Calculated properties

OH-terminated amorphous HfO₂ (6.7 OH nm⁻²), GaCl3 adsorbed on a full inhibitor layer of (dimethylamino)trimethylsilane (bound by SiMe3(NMe2) + H* → SiC3H9* + C2H7N; 2.5 per nm²), A = 1.19 nm² per cell by optB88-vdW//r²SCAN+rVV10 (remark: not checked against measurements; one patch of a glass that a learned potential made) => molecular ΔE_ads (negative for binding) -1.82 eV